AlLaSeS in Pm, #6, (001) in-plane biaxial strain of -0.8% by DFT-PBEsol => strain energy per atom 1.199 meV atom⁻¹, average of the two in-plane principal stresses (tension taken as positive) -1.050 GPa
InAg<sub>2</sub>BS<sub>4</sub> in I-4, #82, (001) in-plane biaxial strain of +3% by r2SCAN+D3(BJ) => strain energy per atom 6.744 meV atom⁻¹, average of the two in-plane principal stresses (tension taken as positive) 1.769 GPa
InAl3P3As in Pmm2, -0.75% biaxial strain in the (001) plane by SevenNet-l3i5 (machine-learned potential) => strain energy per atom 0.811 meV atom⁻¹, average of the two in-plane principal stresses (tension taken as positive) -0.761 GPa
Cd3Zn3S2Te4 in Cm, +1.5% biaxial strain in the (001) plane by DFT-r2SCAN => strain energy per atom 3.616 meV atom⁻¹, average of the two in-plane principal stresses (tension taken as positive) 1.325 GPa
MgCd2Zn2O5 in R3m, +1% biaxial strain in the (10-10) plane by DFT-r2SCAN => strain energy per atom 1.389 meV atom⁻¹, average of the two in-plane principal stresses (tension taken as positive) 1.665 GPa
GaAl<sub>2</sub>Ag<sub>3</sub>Sc<sub>3</sub>Li<sub>3</sub> in Imm2, #44, (001) in-plane biaxial strain of +1% by PET-MAD-S 1.6 (machine-learned potential) => strain energy per atom 0.919 meV atom⁻¹, average of the two in-plane principal stresses (tension taken as positive) 0.855 GPa
rock-salt MgSe in Fm-3m, -1% uniaxial strain along [111] by DFT (LDA) => strain energy per atom 0.676 meV atom⁻¹, longitudinal stress in uniaxial tension (+) or compression (−) -1.077 GPa
Cu<sub>4</sub>Si in I4/m, #87, [001] axis strained uniaxially by +0.75% by PET-MAD-S 1.6 (machine-learned potential) => strain energy per atom 0.184 meV atom⁻¹, longitudinal stress in uniaxial tension (+) or compression (−) 0.620 GPa
1T-PtTe<sub>2</sub>, [11-20] axis strained uniaxially by +1% by PET-OMat-S (machine-learned potential) => strain energy per atom 0.833 meV atom⁻¹, longitudinal stress in uniaxial tension (+) or compression (−) 1.003 GPa
AlPt<sub>3</sub> in Pm-3m, #221, (110) in-plane biaxial strain of +1.6% by CHGNet 0.3.0 (machine-learned potential) => strain energy per atom 4.024 meV atom⁻¹, average of the two in-plane principal stresses (tension taken as positive) 2.907 GPa
CaO, (111) in-plane biaxial strain of +0.8% by DFT-PBEsol => strain energy per atom 1.307 meV atom⁻¹, average of the two in-plane principal stresses (tension taken as positive) 1.911 GPa
Mg<sub>2</sub>BaO<sub>3</sub> in Immm, #71, +1.6% equibiaxial strain in (100), other strain components zero by rigid-ion Morse (force field) => strain energy per atom 4.817 meV atom⁻¹, average of the two in-plane principal stresses (tension taken as positive) 3.484 GPa
Tl<sub>2</sub>Al<sub>2</sub>SSe<sub>3</sub> in P3m1, #156, (0001) in-plane biaxial strain of -1% by WC => strain energy per atom 1.789 meV atom⁻¹, average of the two in-plane principal stresses (tension taken as positive) -1.202 GPa
Si in Ia-3, #206, (001) in-plane biaxial strain of -2.4% by DFT-r2SCAN => strain energy per atom 15.07 meV atom⁻¹, average of the two in-plane principal stresses (tension taken as positive) -5.525 GPa
MnCr<sub>2</sub> in Cmcm, #63, (010) in-plane biaxial strain of -0.8% by MEAM (force field) => strain energy per atom 1.413 meV atom⁻¹, average of the two in-plane principal stresses (tension taken as positive) -2.295 GPa
SnZn<sub>2</sub>SiAs<sub>4</sub> in I-42m, #121, (001) in-plane biaxial strain of -0.8% by PET-OMAD-S (machine-learned potential) => strain energy per atom 0.800 meV atom⁻¹, average of the two in-plane principal stresses (tension taken as positive) -0.717 GPa
ZrTe in P4/nmm, #129, +2.4% equibiaxial strain in (001), other strain components zero by rVV10 => strain energy per atom 17.78 meV atom⁻¹, average of the two in-plane principal stresses (tension taken as positive) 4.336 GPa
GaInS<sub>2</sub>Se in Cm, #8, (001) in-plane biaxial strain of +1.5% by DFT-r2SCAN => strain energy per atom 2.218 meV atom⁻¹, average of the two in-plane principal stresses (tension taken as positive) 0.920 GPa
Hg3Zn5S5Se3 in P3m1, +1.2% biaxial strain in the (0001) plane by DFT-PBEsol => strain energy per atom 2.093 meV atom⁻¹, average of the two in-plane principal stresses (tension taken as positive) 1.228 GPa
Heusler TiCo2Al in Fm-3m, +2% uniaxial strain along [110] by SevenNet-l3i5 (machine-learned potential) => strain energy per atom 2.033 meV atom⁻¹, longitudinal stress in uniaxial tension (+) or compression (−) 2.691 GPa
Zn<sub>4</sub>SeS<sub>2</sub>Te in I-4, #82, (100) in-plane biaxial strain of +1% by DFT-r2SCAN => strain energy per atom 1.155 meV atom⁻¹, average of the two in-plane principal stresses (tension taken as positive) 0.816 GPa
Zr4Mo4Al3Ga in Amm2, -1.2% biaxial strain in the (001) plane by DFT-r2SCAN (remark: doubtful) => strain energy per atom 5.125 meV atom⁻¹
BaSrSn2N4 in I-4, +1% uniaxial strain along [110] by r2SCAN+rVV10 => strain energy per atom 0.210 meV atom⁻¹, longitudinal stress in uniaxial tension (+) or compression (−) 0.394 GPa
MgZnO2 in P4/nmm, -1% biaxial strain in the (001) plane by DFT-PBEsol => strain energy per atom 2.067 meV atom⁻¹, average of the two in-plane principal stresses (tension taken as positive) -2.966 GPa